Calculated properties

B2LaRh3 (No. 191) by DFT-r2SCAN -> V_zz at the B nucleus -0.26 ×10²¹ V/m², B-site field-gradient asymmetry parameter 0.00, absolute value of eQV_zz/h at the boron nucleus 0.250 MHz, highest nuclear quadrupole resonance frequency of boron 0.125 MHz
PuSnTe4Tl2 (No. 10) by r2SCAN+rVV10 -> V_zz at the Sn nucleus 4.40 ×10²¹ V/m², Sn-site field-gradient asymmetry parameter 0.21
La8Rh3Ru2 (No. 12) by DFT-r2SCAN -> V_zz at the Ru nucleus -4.93 ×10²¹ V/m², Ru-site field-gradient asymmetry parameter 0.14, absolute value of eQV_zz/h at the ruthenium nucleus 54.8 MHz, highest nuclear quadrupole resonance frequency of ruthenium 16.4 MHz
CaCo2GeP (No. 107) by DFT-r2SCAN -> V_zz at the P nucleus 4.76 ×10²¹ V/m², P-site field-gradient asymmetry parameter 0.06
Cu3SiZn2 (No. 194) by DFT-r2SCAN -> V_zz at the Cu nucleus -4.04 ×10²¹ V/m², Cu-site field-gradient asymmetry parameter 0.29, absolute value of eQV_zz/h at the copper nucleus 21.5 MHz, highest nuclear quadrupole resonance frequency of copper 10.9 MHz, V_zz at the Zn nucleus -2.65 ×10²¹ V/m², Zn-site field-gradient asymmetry parameter 0.00
ordered PtSe1.5S0.5 (No. 164) by r2SCAN+rVV10 -> V_zz at the Se nucleus -6.53 ×10²¹ V/m², Se-site field-gradient asymmetry parameter 0.07, V_zz at the S nucleus -7.47 ×10²¹ V/m², S-site field-gradient asymmetry parameter 0.00, absolute value of eQV_zz/h at the sulfur nucleus 12.5 MHz, highest nuclear quadrupole resonance frequency of sulfur 6.27 MHz
BLa3O9W (No. 173) by DFT-r2SCAN -> V_zz at the La nucleus -12.4 ×10²¹ V/m², La-site field-gradient asymmetry parameter 0.27, absolute value of eQV_zz/h at the lanthanum nucleus 61.8 MHz, highest nuclear quadrupole resonance frequency of lanthanum 13.2 MHz, V_zz at the W nucleus -33.6 ×10²¹ V/m², W-site field-gradient asymmetry parameter 0.00
Au2MgY (No. 123) by DFT-r2SCAN -> V_zz at the Y nucleus -2.62 ×10²¹ V/m², Y-site field-gradient asymmetry parameter 0.00, V_zz at the Mg nucleus -0.06 ×10²¹ V/m², Mg-site field-gradient asymmetry parameter 0.00, absolute value of eQV_zz/h at the magnesium nucleus 0.281 MHz, highest nuclear quadrupole resonance frequency of magnesium 0.084 MHz